r²SCAN+SOC run on hexagonal ZrScGa4 (P6/mmm, No. 191) finished: calculated electronic band gap = 0.00 eV